Within revPBE, hunchunite (Au₂Pb) (+2% isotropic strain within the (001) plane) (remark: doubtful) is found to have an energy relative to the unstrained cell of 3.595 meV/atom.